(110)-oriented germanium in which every top surface atom carries one F atom, etch step (*Ge)GeF3 + HF(g) → *GeH + GeF4(g) (HF breaking the last Ge-Ge back bond; once the site has reacted with 2 F2), A_cell = 1.36 nm² by r2SCAN+rVV10 (remark: this method missed its lab check on barriers; may include the relief of strain in an etched pit; other bonds change too) -> energy barrier for the back reaction from the adsorbed product complex 2.29 eV
regular C-C bond near the SiO2/4H-SiC interface (polar faces, model 4), 1.1 Å into the 4H-SiC from interface 1, the Si face, (0001), of 4H-SiC against SiO2, total charge +1, reaction: among the atoms of C-H-C, a step that breaks C-H and forms C-C and O-H by hybrid DFT (HSE06) (remark: one path at one site in one model; a more direct path may be much lower; the products have a lower arrangement; not checked against measurements) -> reverse activation energy 1.12 eV
amorphous HfO2 with 6.7 OH per nm², etch step *Hf + *OH + HCl(g) → *Hf-Cl + H2O(g) (HCl turning OH into H2O), 1.19 nm² cell by r2SCAN+rVV10 (remark: not checked against measurements; a barrierless path may exist; a higher saddle may lie on the way; a lower path may exist; one patch of a glass that a learned potential made; the saddle covers only a later part of the step; the saddle covers only part of the step) -> energy barrier of the back reaction from the adsorbed products 0.10 eV
bare In0.5Ga0.5As(110), etch step *Ga + *AsH2 + HF(g) → *Ga-F + AsH3(g) (HF turning AsH2 into AsH3, with its F going to Ga; once the site has reacted with 2 HF), 1.46 nm² cell by rev-vdW-DF2//r2SCAN+rVV10 (remark: not checked against measurements; a higher saddle may lie on the way; the alloy is an ordered stand-in; the saddle covers only a later part of the step; the saddle covers only part of the step) -> energy barrier for the back reaction from the adsorbed product complex 0.10 eV
bare GaSb(110), etch step *GaCl + HCl(g) → *GaCl-Cl + H (on 1 Sb) (HCl splitting its H-Cl bond; once the site has reacted with 1 HCl), 1.58 nm² cell by rev-vdW-DF2//r2SCAN+rVV10 (remark: not checked against measurements; a higher saddle may lie on the way; other bonds change too; the product isn't quite the equation's; the saddle covers only a later part of the step; the saddle covers only part of the step) -> reverse activation energy 0.55 eV
clean Ta(110), reaction Ti(NMe2)3* → Ti(NMe2)2* + NMe2* (further dissociation; following Ti(NMe2)4 → Ti(NMe2)3* + NMe2*; the grafted Ti is bonded to three Ta of the surface), in-plane supercell area 1.23 nm² by rev-vdW-DF2//r2SCAN+rVV10 (remark: not checked against measurements; a structure isn't fully relaxed; its electronic state is in doubt; the starting surface has a lower form) -> reverse activation energy 0.02 eV
a Si dangling bond (backed by two Si and one O) near the interface of HfO2/SiO2 on Si(001) (model 2), 0.5 Å into the Si from interface 1, the upper (001) face of Si against SiO2, total charge 0, reaction: Si• + HF → Si-F + H by RPBE (remark: one path at one site in one model; the released atom ends up bonded, not free; not checked against measurements) -> reverse activation energy 2.66 eV
hydroxylated hexagonal La2O3(0001), with 10.0 OH per nm², reaction OH* + NH3 → NH2* + H2O (surface group's replacement), 1.20 nm² cell by HSE06-D3(BJ)//r2SCAN+rVV10 (remark: not checked against measurements; a higher saddle may lie on the way; a lower path may exist; the product isn't quite the equation's; the saddle covers only a later part of the step; the saddle covers only part of the step) -> reverse barrier height with respect to the products in their adsorbed state 0.02 eV
trivalent Si center back-bonded to two Si atoms and one O atom near the Si(001)/HfO2 interface, 0.6 Å into the Si from interface 2, the lower (001) face of Si against HfO2, total charge 0, reaction: among the atoms of Si-F + H2O, a step that breaks Si-F, Hf-O, O-Hf, Hf-O and O-H and forms Si-O, O-Hf, O-H, Hf-F and Hf-O by HISS (remark: one path at one site in one model; a more direct path may be much lower; an end point may not be fully relaxed; more than one step, with one saddle converged; the path dips below its end; the products have a lower arrangement; not checked against measurements) -> reverse activation energy 0.59 eV
Si₂Ge≡Si• centre near the interface of SiO2 on Si0.75Ge0.25(110) pseudomorphically strained to Si, 0.8 Å into the Si0.75Ge0.25 from interface 2, total charge 0, reaction: Si• + H2O → Si-OH + H by RPBE (remark: one path at one site in one model; the bonds that change differ from those named; the released atom ends up bonded, not free; not checked against measurements) -> reverse activation energy 0.33 eV
As dangling bond (back-bonded to two Ga and one In) near the Al2O3/In0.5Ga0.5As(110) interface, 1.0 Å into the In0.5Ga0.5As from interface 1, the upper (110) face of In0.5Ga0.5As against Al2O3, total charge 0, reaction: As• + NH3 → As-NH2 + H by DFT (r2SCAN) (remark: one path at one site in one model; the released atom ends up bonded, not free; an end point may not be fully relaxed; more than one step, with one saddle converged; not checked against measurements) -> reverse activation energy 0.85 eV
vacant O site near the interface between SiO2 and relaxed Si0.25Ge0.75(001), 0.1 Å into the Si0.25Ge0.75 from interface 1, total charge +1, reaction: Si-H-Si → Si-Si + H on a nearby anion by DFT (r2SCAN) (remark: one path at one site in one model; the products have a lower arrangement; not checked against measurements) -> reverse activation energy 1.08 eV, total-energy change from initial to final state 0.83 eV
Si0.5Ge0.5(100)-(2×1), with one F on each dimer atom, etch step F(g) → F (on its neighbour Si), with the surface's Si-Si parted (the first reaction of F• near the Ge-Si back bond of (*Ge)(*Si)(*SiF)GeF), near the site: one Si atom starts bonded to Si at 2.34, Si at 2.37, Si at 2.37, Ge at 2.40 Å, 1.22 nm² cell by rev-vdW-DF2//r2SCAN+rVV10 (remark: r2SCAN+rVV10 missed its lab check on barriers; a barrierless path may exist; a lower path may exist; another bond may react more easily; one random arrangement of the alloy; semilocal DFT tends to lower or remove radicals' barriers; the etchant has already bound at the start; the saddle covers only part of the step; the saddle may be that of another motion) -> reverse activation energy 0.40 eV
clean InP(110), reaction Al (adatom) + In (top layer) → Al (top layer) + In (adatom) (an adatom's exchange into the top layer), 1.47 nm² cell by RPBE//r2SCAN+rVV10 (remark: not checked against measurements) -> E_rev‡, largest minimum-to-saddle rise 1.76 eV
H-terminated GaN(0001) apart from the reaction site, reaction In(CH3)3(g) + NH2* → NH(In(CH3)2)* + CH4(g) (exchange with a surface group; the two bonds swap partners) at a surface Ga atom, 3/4 ML H, with an H-terminated Ga neighbour, 1.05 nm² supercell by r2SCAN+rVV10 (remark: not checked against measurements; a higher saddle may lie on the way; the saddle covers only a later part of the step; the saddle covers only part of the step; the surface rearranged as it relaxed) -> barrier for the back reaction out of an intermediate 0.76 eV
β-Si3N4(0001) slab capped with 6.0 NH2/nm² and 6.0 NH/nm², etch step (*N)2(*NH)Ti(NH2) + HCl(g) → (*N)2(*NH)TiCl + NH3(g) (HCl replacing NH2; Ti in place of the reacting Si atom), A_cell = 1.50 nm² by RPBE//r2SCAN+rVV10 (remark: r2SCAN+rVV10 missed its lab check on barriers; a higher saddle may lie on the way; the saddle covers only a later part of the step; the saddle covers only part of the step) -> energy barrier for the back reaction from the adsorbed product complex 0.19 eV